First-principles data

With HSE06, we obtain for the oxygen vacancy with 2 adjacent Hf replaced by 2 La near the interface between amorphous HfO₂ and amorphous In₂O₃ (0.0 Å deep in a-HfO₂, measured from interface 1) (remark: one site in one model; shallow levels aren't counted; the defect moves or rebonds away from this site) a stable charge state at the VBM of amorphous In₂O₃ of 2 e and a most stable charge state when E_F lies at the CBM of a-In₂O₃ of 0.00 e.